Calculated properties

- MoPd9Ag2 in P4/mmm, neutral V_{Pd} defect (site 1 of 4), 24-atom cell, from the pure elements: DFT (PBEsol) defect formation energy 1.9 eV